DFT results

T-phase (P42/nmc) HfO2 (110) film with 8 layers of metal ions and vacuum on both sides, indexed on a 3.6 × 3.6 × 5.2 Å cell, bare; one-shot HSE06 on r2SCAN+rVV10 orbitals and geometries (remark: not checked against measurements; it may have no barrier to the lower form; only metastable; the k-mesh can miss a band edge); χ (from bulk CBM, face with higher E_vac): 2.57 eV; χ (bulk CBM, lower-E_vac side): 2.49 eV
freestanding Hf0.5Zr0.5O2 membrane with (111) faces and 3 cation layers, derived from the polar oIII polymorph (Pca2_1), polar axis c, Hf and Zr in alternate planes, with 4 × (O replaced by 2 F) on each face per 45 Å² cell; one-shot HSE06 on r2SCAN+rVV10 orbitals and geometries (remark: not checked against measurements; it may have no barrier to the lower form; only metastable; the k-mesh can miss a band edge); electron affinity of the negative polar surface: 4.73 eV